alpha-GaAsO4 in P3121, -3% biaxial strain in the (11-20) plane / PBE / energy relative to the unstrained structure 6.694 meV per atom / mean in-plane stress σ_∥ (positive = tensile) -2.292 GPa